| Crystal | System | Method | Result |
|---|---|---|---|
| intermediate in the aqueous cleavage of the Si-N bond of SiF3-N(SiH3)2 (a cluster model of silicon nitride) by OH⁻ with N(CH3)4⁺ | 3 further explicit waters, etchant at 1 mol/L, its parts already together, associative path; at this point: adduct | ωB97M-V/SMD//B3LYP-D4 | Si-N Wiberg bond order (bond to the leaving group) 0.70; intrinsic atomic orbital partial charge on the central silicon atom 1.94 e; IAO charge q(N) of the leaving atom -1.33 e; Wiberg bond index (WBI) for the new Si-O bond 0.71 |
| fifth transition state in the aqueous cleavage of the Si-N bond of Si(NH2)2F-NHSiH3 (a cluster model of silicon nitride) by H3PO4 | 2 further explicit waters, etchant at 1 mol/L, associative path; at this point: H transfer | ωB97M-V/SMD//B3LYP-D4 | Si-N Wiberg bond order (bond to the leaving group) 0.57; intrinsic atomic orbital partial charge on the central silicon atom 1.79 e; IAO charge q(N) of the leaving atom -1.09 e |
| second transition state in the aqueous cleavage of the Si-N bond of Si(OH)3-NH2 (a cluster model of silicon nitride) by HF with HCl | 3 further explicit waters, etchant at 1 mol/L, its parts already together, associative path; at this point: Si-N breaks | ωB97M-V/SMD//B3LYP-D4 | Si-N Wiberg bond order (bond to the leaving group) 0.08; intrinsic atomic orbital partial charge on the central silicon atom 1.99 e; IAO charge q(N) of the leaving atom -0.87 e |
| second transition state in the aqueous cleavage of the Si-N bond of Si(NH2)3-N(CH3)SiH3 (a cluster model of SiCN) by acid hydrolysis with H3O⁺ | 3 further explicit waters, etchant at 1 mol/L, associative path; at this point: H transfer | ωB97M-V/SMD//B3LYP-D4 | Si-N Wiberg bond order (bond to the leaving group) 0.67; intrinsic atomic orbital partial charge on the central silicon atom 1.70 e; IAO charge q(N) of the leaving atom -1.01 e |
| third transition state in the aqueous cleavage of the Si-N bond of Si(NH2)2(OH)-NHSiH3 (a cluster model of silicon nitride) by NH2OH (by its O) | 3 further explicit waters, etchant at 1 mol/L, associative path; at this point: 2 H transfers | ωB97M-V/SMD//B3LYP-D4 | Si-N Wiberg bond order (bond to the leaving group) 0.51; intrinsic atomic orbital partial charge on the central silicon atom 1.76 e; IAO charge q(N) of the leaving atom -1.02 e |
| first transition state in the aqueous cleavage of the Si-N bond of Si(OSiH3)(NH2)2-NHSiH3 (a cluster model of silicon oxynitride) by F⁻ | 3 further explicit waters, etchant at 1 mol/L, associative path; at this point: Si-F forms | ωB97M-V/SMD//B3LYP-D4 | Si-N Wiberg bond order (bond to the leaving group) 0.75; intrinsic atomic orbital partial charge on the central silicon atom 1.78 e; IAO charge q(N) of the leaving atom -1.19 e; forming-bond Si–F Wiberg index 0.13 |
| second transition state in the aqueous cleavage of the Si-N bond of Si(NH2)(OH)2-NH2 (a cluster model of silicon nitride) by acid hydrolysis with H3O⁺ | 3 further explicit waters, etchant at 1 mol/L, associative path; at this point: H transfer | ωB97M-V/SMD//B3LYP-D4 | Si-N Wiberg bond order (bond to the leaving group) 0.43; intrinsic atomic orbital partial charge on the central silicon atom 1.82 e; IAO charge q(N) of the leaving atom -0.77 e |
| the first transition state in the aqueous cleavage of the Si-N bond of SiF-NH at a corner of the cage Si4(NH)6, whose other corners bear H (a cluster model of silicon nitride) by water | 3 further explicit waters, in pure water, associative path; at this point: Si-O forms and 3 H transfers | ωB97M-V/SMD//B3LYP-D4 | Si-N Wiberg bond order (bond to the leaving group) 0.65; intrinsic atomic orbital partial charge on the central silicon atom 1.77 e; IAO charge q(N) of the leaving atom -1.21 e; forming-bond Si–O Wiberg index 0.56 |